Task: estimate the SCAN result for TaReSe3Te (P3m1) (at p = 6 GPa) (remark: doubtful).
Answer: largest spin moment on one atom 0.443 μB